DFT results

Compound, Space group, System, Functional, Remark, Result
Bi2 Ca5 O2, "P4/mmm, no. 123", (001) in-plane biaxial strain of +1.2%, SOGGA11, -, onset of strong absorption (10 per μm) 1.832 eV; reflectance at 589 nm 31.58 %; refractive index at 589 nm 3.373; extinction coefficient at 589 nm 0.774; refractive index at 193 nm 0.961; extinction coefficient at 193 nm 1.528
As1 Ge1 La4 Te2, "P2/m, no. 10", -, HSE06 hybrid DFT, -, volume 32.0 Å³ per atom
P4 Rh4 S1 Se3, "R3, no. 146", -, HSEsol, -, theoretical band gap 1.92 eV
C4H4O2, "P-1, no. 2", 4 GPa, GLLB-SC, doubtful, mean electron effective mass 3.12 electron masses